We ran r²SCAN on Ta7Sb (space group F4132, No. 210) and found that its net spin moment is 0.00 μ_B/atom.
We ran r²SCAN on Y2Ti3O9 (space group P21/c, No. 14) and found that its net spin moment is 0.00 μ_B/atom.
When VBO4 (space group I-4, No. 82) is calculated with r2SCAN+U, the net spin moment is 0.00 μ_B/atom.
We ran HSE06 on NaAgPa2N4 (space group P-3m1, No. 164) and found that its net spin moment is 0.00 μ_B/atom.
We ran r2SCAN+rVV10 on Ta2AgB3 (space group Pmmn, No. 59) and found that its net spin moment is 0.00 μ_B/atom.
When Ni6CrO8 (space group Cmmm, No. 65) is calculated with r2SCAN+U+rVV10, the net spin moment is 0.27 μ_B/atom.
When Sc5CN4 (space group I4/m, No. 87) is calculated with r²SCAN, the net spin moment is 0.00 μ_B/atom.
We ran r2SCAN+rVV10 on CsKIn2Sb8 (space group C2, No. 5) and found that its net spin moment is 0.00 μ_B/atom.
When wurtzite magnesium telluride is calculated with HSE06+D3, the net spin moment is 0.00 μ_B/atom.
When BaAgAlAs2 (space group Cccm) is calculated with HSE06, the net spin moment is 0.00 μ_B/atom.
We ran r²SCAN on Ta4NiAl (space group I422, No. 97) and found that its net spin moment is 0.00 μ_B/atom.
When Nb3Ga2 (space group P4/mbm) is calculated with r2SCAN+rVV10, the net spin moment is 0.00 μ_B/atom.
When NaZnAlS3 (space group Pmn21, No. 31) is calculated with r²SCAN, the net spin moment is 0.00 μ_B/atom.
When Sr16CoCuSi30 (space group Pmm2, No. 25) is calculated with r2SCAN+rVV10, the net spin moment is 0.00 μ_B/atom.
We ran r2SCANh on Bi2Ti2O7 (bismuth pyrotitanate) (space group P31, No. 144) and found that its net spin moment is 0.00 μ_B/atom.
We ran r2SCAN+U on Mg3WO6 (space group Pc) and found that its net spin moment is 0.00 μ_B/atom.
When MgBe5N4 (space group R3m) is calculated with r²SCAN, the net spin moment is 0.00 μ_B/atom.
When Mg2Hf3N5 (space group R-3m, No. 166) is calculated with r²SCAN, the net spin moment is 0.00 μ_B/atom.
We ran optB86b-vdW on CsNdCuTe3 (space group Cmc21, No. 36) (remark: 4f moments left out) and found that its net spin moment is 0.00 μ_B/atom.
When BaZrSe3 (barium zirconium selenide) (space group P63, No. 173) is calculated with r²SCAN, the net spin moment is 0.00 μ_B/atom.
We ran r²SCAN on CaPd3B (space group R3m, No. 160) and found that its net spin moment is 0.00 μ_B/atom.
When Mg3TeO6 (magnesium orthotellurate) (space group R3, No. 146) is calculated with r²SCAN, the net spin moment is 0.00 μ_B/atom.
When ScIn5O8 (space group R-3m, No. 166) is calculated with r2SCAN+rVV10, the net spin moment is 0.00 μ_B/atom.
When KTi2SbO6 (space group Pmm2, No. 25) is calculated with r²SCAN, the net spin moment is 0.00 μ_B/atom.